DFT results

We ran MACE-MPA-0+D3(BJ) (machine-learned potential) on Ga2Al2Te3S3 (Cm) and found that its E_f is -0.61 eV atom⁻¹.
We ran DFT-PBEsol on NiPtGeO₆ (Cm) (remark: doubtful: it includes the strain energy of another functional's geometry) and found that its E_f is -0.94 eV atom⁻¹.